First-principles data

TASK predicts that H interstitial (H_i) near the interface, m-ZrO2(001) on a-SiO2 (amorphous SiO2 layer, 0.4 Å away from interface 1, bonded to 1 oxygen when the charge is +1 and to 2 zirconium when it is -1) (remark: one site in one model; a metastable level in HSE06; the H stays a proton, with its electrons on the stack's own atoms; the same calculation in HSE06 missed its lab check) has a (+1/0) charge transition level above the VBM of monoclinic ZrO2 of 4.73 eV.